Calculated properties

DFT-r2SCAN run on amorphous InGaZnO4, O atom (bonded to 1 In, 1 Ga and 1 Zn; 3.57 Å from the defect) at interstitial H (charge -1; as a hydroxyl; nearest metals Ga at 2.3 Å, Ga at 2.5 Å, Zn at 2.8 Å, In at 2.9 Å and In at 3.0 Å) (remark: not checked against measurements; a learned potential made the glass; it may ionize in a larger cell; metals trap two of the electrons, and in HSE06 such forms are almost never as stable as charge +1; includes a lasting rearrangement of the glass; without the cell's charged background, about 0.2 eV higher per unit of positive charge; with the core hole its sign may differ) finished: initial-state O 1s core-level binding energy shift relative to the O average in the defect-free film = -0.28 eV, initial-state O 1s core-level binding energy shift relative to the same atom in the defect-free structure = -0.01 eV